First-principles data

| Crystal | System | Functional | Remark | Result |
|---|---|---|---|---|
| dissociation of adsorbed NC(O)O into adsorbed NCO and O on Cu(111) | - | optB88-vdW//rev-vdW-DF2 | not checked against measurements | reaction energy (each species adsorbed separately) -0.88 eV |
| GaN | Si replacing N (SiN), charge 0, spin 1/2, about C1 symmetry, nucleus: Ga with 4 N at 1.93 to 1.95 Å, 4.94 Å from the atom with the most spin | DD-PBE0 on HSE06 geometries | - | quadrupole coupling eQVzz/h of ⁶⁹Ga -3.77 MHz; net spin on the atom (in its Voronoi cell) 0.005 electrons |
| dissociation of adsorbed N2H4 into 2 adsorbed NH2 on Mo(110) at a Cp precoverage of 2.3 nm⁻² | A = 1.75 nm² | rev-vdW-DF2 | this method missed its lab check on clean surfaces' barriers; the clean surface's cell may differ in width | energy of the transition state less that on the clean surface, both relative to the gas 0.39 eV |
| gaseous TaI | name: tantalum monoiodide | CCSD(T)//ωB97X-D3(BJ) | not checked against measurements; includes a large, rough spin-orbit shift; probably a little low, as the bonds to iodine come out too short | anion vertical detachment energy 1.99 eV |
| amorphous oxide with a metal composition of In:Ga:Zn = 1:3:2 | H atom (of a hydroxyl; nearest O at 1.007 and 1.65 Å; its O has Ga at 1.88 Å (which has 4 O), In at 2.14 Å (5 O)) at interstitial H (charge +1; as a hydroxyl; nearest metals Ga at 2.4 Å, In at 2.7 Å, In at 2.7 Å, Ga at 3.0 Å and Zn at 3.3 Å) | LAK on r2SCAN geometries | such values missed their lab check, which had only other elements; a learned potential made the glass | quadrupole coupling C_Q of ²H 0.175 MHz; field-gradient asymmetry η 0.08 |
| gaseous BiF | name: bismuth monofluoride | ωB97M-V//ωB97X-D3(BJ) | - | Bi 6p share of the orbital emptied by vertical ionization 92 %; F 2p share of the orbital emptied by vertical ionization 6 %; root-mean-square radius of the orbital emptied by vertical ionization 1.7 Å |
| pristine Ru(0001) | HfCl4 adsorbed on a full inhibitor layer of butylphosphonic acid (bound by BuPO3H2 → PC4H10O3* + ½ H2; 5.7 per nm²), less one molecule per cell,, surface cell area 1.57 nm², p = 10 Pa | transition-state theory on rev-vdW-DF2//r2SCAN+rVV10 | not checked against measurements; the reference layer relaxed to a lower form; with estimated vibrations | log10 of the equilibrium fractional coverage by the intact molecule, ignoring reactions (250 °C) -10.4 |
| a free-standing (101) film of 8 cation layers cut from polar orthorhombic (Pca21) ZrO2 | polar axis c, with 1 × (OH⁻ added on the positive face and H⁺ added on the negative face) per 37 Å² cell | r2SCAN+rVV10 | not checked against measurements | mean bond length of O bound to 2 cations (at the polarization's negative face) 1.98 Å; mean Bader charge of O bound to 2 cations (at the polarization's negative face) -1.25 e; mean bond length of O bound to 3 cations (at the polarization's negative face) 2.16 Å; mean Bader charge of O bound to 3 cations (at the polarization's negative face) -1.32 e; mean bond length of OH bound to 2 cations (at the polarization's negative face) 2.24 Å; mean Bader charge of OH bound to 2 cations (at the polarization's negative face) -0.72 e |